Simulation summary

Crystal, Symmetry, Case, Method, Remark, Substitution energy [eV]
phenacite-type Ge3N4, -, "substitutional S on the N site (site 2 of 2), 1 in 16", SevenNet-0 (machine-learned potential), -, 1.52
GeSi2, P-3m1, "Bi substituting for Ge, under +1% of biaxial strain in the (0001) plane ({111} on the underlying cubic axes), 1 in 8", DFT (PBE), -, 1.74
Al1 In5 N6, "Cm, No. 8", "substitutional Sn on the In site (site 4 of 5), 1 in 15", DFT (PBEsol), -, 0.25
fcc Pt, -, "Zn substitutional, 1 in 27", r2SCAN meta-GGA, -, -1.62
Ge1 Pd1 Pt1, "Cm, No. 8", "substitutional As on the Ge site (next to 4 Pd and 5 Pt), 1 in 9", DFT (PBEsol), -, 0.73
CrB-type ZrNi, -, "substitutional Hf on the Zr site, 1 in 12", MACE-MPA-0 (machine-learned potential), -, -0.14
InAlS3, R3c, "Cd substituting for In, 1 in 6", DFT (PBE), -, 1.26
Ge5 Si3, "R3m, No. 160", "substitutional P on the Si site (site 1 of 3), 1 in 12", PET-OMat-S (machine-learned potential), -, 0.21
6R-CaSi2, R-3m, "Al substituting for Si (site 1 of 2), 1 in 16", r2SCAN meta-GGA, doubtful: it includes the strain energy of another functional's geometry, 0.28
Cu6 Ni1 Pt1, "P4/mmm, No. 123", "substitutional Ga on the Ni site, 1 in 4", DFT-LDA, doubtful: it includes the strain energy of another functional's geometry, -0.81
SnGeSi3, R3m, "Sb substituting for Si (site 2 of 6), 1 in 18", r2SCAN meta-GGA, -, 0.78
K2Te, Fm-3m, "Sb substituting for Te, 1 in 8", DFT-LDA, doubtful: it includes the strain energy of another functional's geometry, 2.71
Cd1 S3 Se1 Zn3, "R3m, No. 160", "substitutional Sb on the Cd site, 1 in 4", DFT-LDA, doubtful: it includes the strain energy of another functional's geometry, 2.80
Al5 Co1 Mo1 Ti1, "P4/mmm, No. 123", "substitutional vanadium on the Mo site, 1 in 4", MACE-MPA-0 (machine-learned potential), -, 0.15
Al1 O3 Sc1, "R3c, No. 161", "substitutional In on the Al site, 1 in 8", DFT (PBEsol), doubtful, 4.40
Cd2 Hg4 S3 Te3, "P3m1, No. 156", "substitutional Se on the S site (next to 3 Cd and 1 Hg), 1 in 9", PBE+D3(BJ), doubtful: it includes the strain energy of another functional's geometry, 0.10
Mn1 Te3 Zn2, "Cm, No. 8", "substitutional I on the Te site (next to 2 Mn and 2 Zn), 1 in 18", DFT (PBE), -, 0.74
anti-K2NiF4-type Ca4P2O, -, "substitutional N on the O site, 1 in 5", MACE-MPA-0 (machine-learned potential), -, 4.09
In2 S1 Se1, "P-6m2, No. 187", "substitutional Sb on the Se site, 1 in 8", DFT-LDA, doubtful: it includes the strain energy of another functional's geometry, 2.00
Hf1 S1 Se1, "P3m1, No. 156", "substitutional P on the Se site, 1 in 9", DFT-LDA, doubtful: it includes the strain energy of another functional's geometry, 2.04
hexagonal-diamond Ge, "P63/mmc, No. 194", "Al substitutional, 1 in 36", SevenNet-l3i5+D3(BJ) (machine-learned potential), -, 0.25
Si1 Sn7, "P-43m, No. 215", "substitutional C on the Si site, 1 in 4", PBEsol+D3(BJ), doubtful: it includes the strain energy of another functional's geometry, 2.49
Ca1 Cr1 F4, "I4/mcm, No. 140", "substitutional Cl on the F site, 1 in 16", DFT-LDA, doubtful: it includes the strain energy of another functional's geometry, 2.79
As8 B5 Sc3, "Pm, No. 6", "substitutional Se on the As site (site 8 of 8), 1 in 16", DFT (PBEsol), -, -0.55